* F at the Σ3 (111)[1-10] symmetric tilt grain boundary in fcc Al, one solute atom per 0.83 nm²: r2SCAN (remark: not checked against measurements) free-surface segregation energy from its most stable form, off the lattice sites beside an empty Al site, in bulk Al (negative if bound) (solute left where the cleavage finds it) -1.37 eV